scalar-relativistic CCSD(T) gives an isolated pair of neutral Si and S atoms (lowest electronic state found, relative to the separate atoms) (remark: not checked against measurements) an interaction energy (0.45 Å apart) of 808.3 eV, an interaction energy (0.5 Å apart) of 595.0 eV, an interaction energy (0.6 Å apart) of 340.0 eV, an interaction energy (0.7 Å apart) of 208.5 eV, an interaction energy (0.8 Å apart) of 135.0 eV and an interaction energy (0.9 Å apart) of 90.39 eV.
scalar-relativistic Hartree-Fock gives an isolated pair of neutral Sc and Sb atoms (lowest electronic state found, relative to the separate atoms) (remark: not checked against measurements) an interaction energy (0.6 Å apart) of 1048.2 eV, an interaction energy (0.7 Å apart) of 616.2 eV, an interaction energy (0.8 Å apart) of 387.0 eV, an interaction energy (0.9 Å apart) of 256.0 eV, an interaction energy (1 Å apart) of 174.7 eV and an interaction energy (1.1 Å apart) of 120.6 eV.